With PBEsol on HSE06 geometries, we obtain for Au_{Zr} in monoclinic ZrO2 (P21/c, #14) (charge 0, spin 1/2, about C1 symmetry, nucleus: Zr with 7 O at 2.08 to 2.18 Å, 2.08 Å from the atom with the most spin) (remark: this charge is never the stable one; the isotropic part lacks core polarization) a ⁹¹Zr anisotropic hyperfine coupling constant b (A∥ = a + 2b) of -0.42 MHz.